Calculated properties

Pt₄Mn₃Al (Im3̄m) by PBEsol (remark: not the ground state) -> volume per atom 14.5 Å3/atom
RbMgInP₂ (P4̄m2) by PET-MAD-S 1.6 (machine-learned potential) -> volume per atom 30.7 Å3/atom